DFT results

HSE06 run on a Ga dangling bond (backed by two As and one O) with added Cl near the interface of Al2O3 on Ga-terminated GaAs(001), 0.7 Å into the GaAs from interface 1, the upper cation-terminated (001) face of GaAs against Al2O3 (remark: one site in one model; shallow levels aren't counted; a lower structure may be missing; the passivant also bonds to other atoms) finished: stable charge across the gap of GaAs = 0.00 e